Calculated properties

| formula | space group | theory | remark | result |
|---|---|---|---|---|
| BaCa₂PbS | P4/mmm | MACE-MPA-0 (machine-learned potential) | - | E_form -1.0 eV atom⁻¹ |
| AuCu3OS | R3m | PBE+U+D3 | doubtful: it relaxed to a cell whose proportions differ from the given one's by over 8% | conduction-band effective mass 0.58 mₑ |
| Ni₅Zn₄Ga | P4/m | PET-OMat-S (machine-learned potential) | - | stiffness matrix element C11 214.3 GPa; stiffness matrix element C12 87.34 GPa; stiffness matrix element C13 139.5 GPa; stiffness matrix element C33 175.7 GPa; stiffness matrix element C44 95.98 GPa |
| In₃Ga | Cmmm | DFT (PBEsol) | - | average DOS within approximately ±0.2 eV of the Fermi level 0.390 states/eV per atom |
| cubic GeTiO₃ | - | r2SCAN meta-GGA | doubtful | harmonic mean of the directional hole effective masses 1.420 mₑ |
| NaSn₂ | Fd3̄m | PW91 | doubtful: it includes the strain energy of another functional's geometry | ΔE (vs. I4/mmm phase) 134.5 meV/atom |
| CdZnSeTe | Pmm2 | PET-OMat-S+D3(BJ) (machine-learned potential) | - | mean atomic volume 26 Å3/atom |
| VNbO₄ | I4̄m2 | DFT (PBEsol) | - | mean atomic volume 12 Å3/atom |
| YVCo3Si | P6/mmm | DFT (PBE) | - | theoretical lowest unoccupied minus highest occupied band energy on the Brillouin-zone sampling grid (can exceed the band gap, 0 if smaller than 0.1 eV) 0.00 eV |
| Pb₂ZrSnO₆ | P4mm | DFT (PBE) | - | theoretical electronic band gap 2.3 eV |
| ZrNbCN | P4/mmm | rev-vdW-DF2 | - | average DOS within approximately ±0.2 eV of the Fermi level 0.370 states/eV per atom; mean Fermi speed 7.681 10⁵ m/s |
| Sr₂TiSnO₆ | P4/mmm | SCAN | doubtful: it includes the strain energy of another functional's geometry | E_form -3.0 eV atom⁻¹ |
| PdNiB₂ | Pmn2₁ | PET-OMat-S (machine-learned potential) | - | modulus of rigidity (Hill average) 54.46 GPa; E_VRH 149.8 GPa; Poisson's ratio νH in the Hill approximation 0.376; aggregate compressional wave velocity VP 5.746 km s⁻¹; transverse elastic wave velocity in the polycrystal 2.565 km s⁻¹; elastic-constant Debye temperature TD 408.8 K |
| HfTi₂W₃N₆ | P3m1 | SCAN | - | E_form -0.9 eV atom⁻¹ |
| GeGa₂Te₄ | I4̄m2 | DFT (PBEsol) | - | E_form -0.1 eV atom⁻¹ |
| NbWCo₆ | P6̄m2 | r²SCAN+rVV10 | doubtful: it includes the strain energy of another functional's geometry | E_form 0.0 eV atom⁻¹ |